Computed values

| formula | symmetry | case | theory | remark | defect formation energy [eV] |
|---|---|---|---|---|---|
| MnFeSi | P3m1 | neutral Mn-on-Fe antisite (next to 2 Mn and 6 Si), 36-atom cell, from the pure elements | optPBE-vdW | not the ground state; doubtful: it includes the strain energy of another functional's geometry | 0.5 |
| CaRh6As4 | P-6m2, #187 | H_i^{×} center, vs. pure elements, 33 atoms/cell | r2SCAN-L | doubtful: it includes the strain energy of another functional's geometry | 0.6 |
| ZrSiC2 | P3m1, #156 | V_C^{×} center (4-fold site), vs. pure elements, 36 atoms/cell | r2SCAN meta-GGA | - | 1.1 |
| YIrAsO | P4/nmm, #129 | N_i^{×} center, vs. pure elements, 32 atoms/cell | DFT-LDA | doubtful: it includes the strain energy of another functional's geometry | 0.3 |
| WMoRuRh | Pmmm, #47 | Ru_W^{×} center, vs. pure elements, 32 atoms/cell | DFT (PBEsol) | - | 0.1 |
| TiPd7 | Fm-3m, #225 | Ti_Pd^{×} center (next to 10 Pd and 2 Ti), Ti-rich limit, 32-atom supercell | TM | doubtful: it includes the strain energy of another functional's geometry | -1.9 |
| HfSb2 | P4/nmm, #129 | Sb_Hf^{×} center, Sb-rich limit, 24-atom supercell | HSE06 hybrid DFT | doubtful: it includes the strain energy of another functional's geometry | 1.2 |
| SrNi6P2 | P4/mmm, #123 | V_P^{×} center, vs. pure elements, 36 atoms/cell | r2SCAN meta-GGA | - | 2.8 |
| Ag2Te2Se | P-1, #2 | H_i^{×} center, vs. pure elements, 30 atoms/cell | HSE06 hybrid DFT | doubtful: it includes the strain energy of another functional's geometry | 0.7 |
| Au4Ag4Sn | I4/mmm, #139 | V_Au^{×} center, vs. pure elements, 27 atoms/cell | DFT (PBEsol) | - | 0.7 |
| YbCu4Al8 | Immm | neutral Al vacancy (14-fold site), 26-atom cell, from the pure elements | DFT (PBEsol) | doubtful: it relaxed to a cell whose proportions differ from the given one's by over 8% | 1.2 |
| RbMnI3 | P-1, #2 | Li_i^{×} center, vs. pure elements, 30 atoms/cell | MS-B86bl | doubtful: it includes the strain energy of another functional's geometry | 0.1 |
| 2H-CrS2 | P63/mmc | neutral Cr vacancy, 24-atom cell, Cr-rich | r2SCAN+rVV10 | doubtful: the cells may be in different spin or electronic states, so their differences needn't come from the stated change | 4.5 |
| LaScTl2Se4 | P2/m, #10 | La_Tl^{×} center (site 1 of 2), vs. pure elements, 32 atoms/cell | DFT-LDA | doubtful: it includes the strain energy of another functional's geometry | -1.2 |
| Hf2Ta2C3 | R3m | neutral Ta-on-Hf antisite (3-fold site), 28-atom cell, from the pure elements | AM05 | doubtful: it includes the strain energy of another functional's geometry | 0.5 |
| K5F4Cl | R-3m, #166 | V_Cl^{×} center, vs. pure elements, 40 atoms/cell | r2SCAN+rVV10 | - | 5.0 |
| SrCdSbBr | R-3m | neutral Cd interstitial, 32-atom cell, from the pure elements | rev-vdW-DF2 | - | 1.2 |
| ordered Ga0.75Al0.25N | R3m, #160 | V_Ga^{×} center (site 3 of 3), vs. pure elements, 32 atoms/cell | HSE06 hybrid DFT | - | 7.5 |
| CoNi3Al2 | P4mm, #99 | V_Co^{×} center, vs. pure elements, 24 atoms/cell | DFT (PBEsol) | - | 0.7 |
| Ti8Ru3Pd | P4/mmm, #123 | V_Pd^{×} center, vs. pure elements, 48 atoms/cell | DFT (PBEsol) | - | 2.5 |
| TaRhCu4 | F-43m, #216 | Cu_Ta^{×} center, vs. pure elements, 24 atoms/cell | DFT (PBEsol) | - | 2.0 |
| In6GaAs2Sb5 | Cm, #8 | V_As^{×} center (next to 3 Ga and 1 In), vs. pure elements, 42 atoms/cell | r2SCAN+D3(BJ) | - | 2.2 |
| Zr4FeCo | I422, #97 | V_Fe^{×} center, vs. pure elements, 24 atoms/cell | r2SCAN meta-GGA | - | 1.2 |
| beta-LiPb | Pm-3m | neutral Li-on-Pb antisite, 32-atom cell, Pb-rich | PET-OMat-S (machine-learned potential) | - | 0.7 |